formula & symmetry & system & theory & remark & result \\
\hline
Ti3NbN4 & Pm-3m & dilute Sr solute & r2SCAN meta-GGA & it replaces Ti; with a chemical potential of -2.86 eV for the replaced atom & ΔH$_{sol}$ (elemental solute reference) 1.29 eV \\
4H-carborundum & - & nearest-neighbor Si$_{C}$–Vac$_{C}$ pair & r2SCAN meta-GGA & Si_C–v_C can rearrange into a lower defect & complex binding energy for Si$_{C}^{0}$ + Vac$_{C}^{2+}$ ⇌ (Si$_{C}$-Vac$_{C}$)$^{2+}$ (energy cost of separating the pair) 0.62 eV; complex binding energy for Si$_{C}^{0}$ + Vac$_{C}^{1+}$ ⇌ (Si$_{C}$-Vac$_{C}$)$^{1+}$ (energy cost of separating the pair) 1.05 eV; complex binding energy for Si$_{C}^{0}$ + Vac$_{C}^{0}$ ⇌ (Si$_{C}$-Vac$_{C}$)$^{0}$ (energy cost of separating the pair) 1.48 eV; complex binding energy for Si$_{C}^{0}$ + Vac$_{C}^{1-}$ ⇌ (Si$_{C}$-Vac$_{C}$)$^{1-}$ (energy cost of separating the pair) 1.46 eV \\
AlGaNi$_{4}$Mn$_{2}$ & P4/mmm, #123 & (001)-oriented surface, top layer MnGa, then 2 Ni & r2SCAN meta-GGA & - & work function φ 4.1 eV \\
hexagonal rubidium magnesium trifluoride & P6$_{3}$/mmc, #194 & point defect Al$_{Mg}$, defect at 4f (1/3, 2/3, 0.65), optimal synthesis conditions for its formation & r2SCAN with HSE06 band edges & further charges may be stable & E$_{form}$ (E$_{F}$ at midgap) -1.41 eV \\
Ba$_{2}$Sb$_{2}$O$_{2}$Se$_{3}$ & C2/m, #12 & (20-1)-oriented surface, top layer Se, then Sb, from the bulk band edges & HSE06 hybrid DFT & - & ionisation energy 4.6 eV \\
double perovskite strontium magnesium molybdenum oxide & I4/m, #87 & point defect La$_{Sr}$ & r2SCAN with HSE06 band edges & further charges may be stable; Its formation energy is below zero at every Fermi level, so either the crystal takes up this defect in bulk, or a competing phase that would limit it isn't listed & zero-phonon line (ZPL) for hole capture at q = 0 3.02 eV; d$_{FC}$ (hole capture, initial charge state 0) 0.75 eV; mean energy of the phonons coupled to hole capture by a centre of charge 0 76 meV; lower bound to the Huang-Rhys S factor for hole capture at a centre in charge state 0 9.9; classical hole capture barrier from the configuration coordinate diagram (initial charge 0) 1.72 eV; PL peak position for radiative hole capture by the 0 charge state 2.27 eV \\
Na$_{2}$LuMoO$_{8}$P & Ibca, #73 & point defect F$_{O}$, site (0.04, 0.13, 0.77), multiplicity 16, Wyckoff letter f & r2SCAN with HSE06 band edges & - & (1+/0) level relative to the valence band maximum 3.97 eV; (1+/0) level's depth below the conduction band minimum 1.74 eV; (0/1−) level relative to the valence band maximum 5.01 eV; (0/1−) level's depth below the conduction band minimum 0.70 eV \\
wurtzite gallium mononitride & - & nearest-neighbor Al$_{Ga}$–Ge$_{Ga}$ pair & HSE06 hybrid DFT & - & complex binding energy for Al$_{Ga}^{0}$ + Ge$_{Ga}^{1+}$ ⇌ (Al$_{Ga}$-Ge$_{Ga}$)$^{1+}$ (energy cost of separating the pair) -0.01 eV \\
barium calcium gallium oxide BaCaGa4O8 & Imm2, No. 44 & V_O^{×} center, Wyckoff position 4c at (0.19, 0, 0.56), O-rich limit & r2SCAN meta-GGA & - & formation energy of the unrelaxed defect 4.82 eV; total magnetic moment change ΔM 0.0 μB \\
Al4SiO8 & C2/m & Co on Al's site, site 4i at 0.24 0 0.64 & r2SCAN with HSE06 band edges & - & N$_{unpaired}$ (q = +1) 1; N$_{unpaired}$ (q = 0) 0.00; N$_{unpaired}$ (q = -1) 3; N$_{unpaired}$ (q = -2) 2 \\
La$_{2}$(SeO$_{3}$)$_{3}$ (lanthanum(III) selenite) & Pnma, #62 & point defect Y$_{La}$, growth conditions giving the lowest defect formation energy & r2SCAN with HSE06 band edges & further charges may be stable & formation energy in the 0 charge state with the Fermi level at the valence band maximum 0.48 eV \\
AlY & Cmcm, #63 & (110)-oriented surface, top layer Y, then Al & r2SCAN meta-GGA & - & outward relaxation of surface Y atoms relative to the slab center -0.40 angstrom \\
orthorhombic BiSbSe$_{3}$ & Pnma, #62 & point defect Sn$_{Bi}$ & HSE06 hybrid DFT & further charges may be stable & (1+/1−) level relative to the valence band maximum 0.48 eV; (1+/1−) level's depth below the conduction band minimum 0.86 eV \\
VMgBiO$_{5}$ & P2$_{1}$/c, #14 & point defect Sn$_{Bi}$, growth conditions giving the lowest defect formation energy & r2SCAN with HSE06 band edges & further charges may be stable & E$_{form}$ (E$_{F}$ at midgap) 1.24 eV \\
2H-molybdenum(IV) selenide & - & point defect As$_{Se}$, growth conditions giving the lowest defect formation energy & r2SCAN+rVV10 with HSE06 band edges & The perfect crystal gains by a distortion that a defect or a carrier set off in another calculation, so it is probably unstable at 0 K, and these numbers are for the undistorted form & formation energy in the 0 charge state with the Fermi level at the valence band maximum 1.03 eV; formation energy in the -1 charge state with the Fermi level at the valence band maximum 1.12 eV \\
Cd$_{2}$SrSb$_{2}$ & P-3m1, #164 & (0001)-oriented surface, top layer Cd, then Sb & r2SCAN+rVV10 & - & theoretical surface gap 0.38 eV \\
orthorhombic magnesium tin nitride & - & point defect Sb$_{Sn}$ & HSE06 hybrid DFT & - & (1+/0) level relative to the valence band maximum 2.24 eV; (1+/0) level's depth below the conduction band minimum 0.03 eV \\
B1 calcium monoselenide & - & point defect Se$_{i}$ & r2SCAN+rVV10 with HSE06 band edges & - & full width at half maximum of the emission band at 300 K for electron capture at charge +1 0.34 eV \\
MoYC$_{2}$ & Pnma, #62 & dilute limit of La doping & r2SCAN meta-GGA & it replaces Y; with a chemical potential of -1.24 eV for the replaced atom & ΔH$_{sol}$ (elemental solute reference) -0.04 eV \\
InZn$_{2}$AgS$_{4}$ & I-42m, #121 & point defect Li$_{Zn}$, growth conditions giving the lowest defect formation energy & r2SCAN with HSE06 band edges & further charges may be stable & E$_{form}$ (E$_{F}$ at midgap) 0.16 eV \\
DyPSe3S & P-1, No. 2 & F_S defect, at the allowed chemical potentials that minimize its formation energy & r2SCAN+rVV10 with HSE06 band edges & - & formation energy in the +1 charge state with the Fermi level at the valence band maximum 0.78 eV; formation energy in the 0 charge state with the Fermi level at the valence band maximum 1.49 eV; formation energy in the -1 charge state with the Fermi level at the valence band maximum 2.62 eV \\
K-phase YSiO$_{2}$N & C2/c, #15 & point defect Vac$_{Si}$, site (0.22, 0.46, 0.12), multiplicity 8, Wyckoff letter f & r2SCAN with HSE06 band edges & further charges may be stable; By its imaginary polar vibration the perfect crystal would distort at 0 K, and these numbers are for the undistorted form & N$_{unpaired}$ (q = +2) 0.00; N$_{unpaired}$ (q = -1) 1; N$_{unpaired}$ (q = -2) 0.00; N$_{unpaired}$ (q = -4) 0.00 \\
TaTi$_{3}$N & Pm-3m, #221 & (111)-oriented surface, top layer half a plane of N, then Ti$_{3}$Ta & r2SCAN meta-GGA & - & half the trace of the surface stress tensor (tensile positive) -1.2 N/m \\
B6 Ru1 Tb2 & No. 55 & (010) facet, top layer B, then B & r2SCAN meta-GGA & - & work function φ 4.6 eV \\
Ag$_{2}$SiSe$_{3}$ & P2$_{1}$/c, #14 & point defect Si$_{i}$, growth conditions giving the lowest defect formation energy & r2SCAN with HSE06 band edges & further charges may be stable & formation energy in the -2 charge state with the Fermi level at the valence band maximum 5.51 eV \\
CuLa$_{3}$O$_{2}$S$_{3}$ & Pnma, #62 & point defect N$_{S}$, Wyckoff 4c, x = 0.09, y = 0.25, z = 0.43, in the chemical potential limit that most favors the defect & r2SCAN with HSE06 band edges & - & formation energy in the +1 charge state with the Fermi level at the valence band maximum 3.52 eV; formation energy in the 0 charge state with the Fermi level at the valence band maximum 2.70 eV; formation energy in the -1 charge state with the Fermi level at the valence band maximum 3.23 eV \\
2H-molybdenum(IV) sulfide & P6$_{3}$/mmc, #194 & nearest-neighbor O$_{S}$–Vac$_{S}$ pair & r2SCAN meta-GGA & - & minimum computed energy of the pair at 4.44 Å relative to the pair at its shortest separation (total charge 0) 0.18 eV; minimum computed energy of the pair at 4.77 Å relative to the pair at its shortest separation (total charge 0) 0.10 eV \\
rhombohedral nickel subsulphide & - & (01-12)-oriented surface, top layer half a plane of S, then Ni & r2SCAN meta-GGA & - & work function φ 5.0 eV \\
TiSe$_{3}$ (titanium triselenide) & P2$_{1}$/m, #11 & (001)-oriented surface, top layer 2 Se, then Ti, from the bulk band edges & r2SCAN+rVV10 & - & ionisation energy 5.1 eV \\
SnBa$_{2}$S$_{4}$ & P2$_{1}$/c, #14 & (110)-oriented surface, top layer Ba, then S, from the bulk band edges & HSE06 hybrid DFT & - & ionisation energy 4.9 eV \\
half-Heusler PtDySb & - & point defect Vac$_{Pt}$, growth conditions giving the lowest defect formation energy & r2SCAN with HSE06 band edges & - & E$_{form}$ (E$_{F}$ at midgap) 0.48 eV \\
Rb$_{2}$GeS$_{3}$ & C2/m, #12 & point defect H$_{i}$ & DD-RSH-CAM & - & (1+/1−) level relative to the valence band maximum 2.88 eV; (1+/1−) level's depth below the conduction band minimum 1.91 eV \\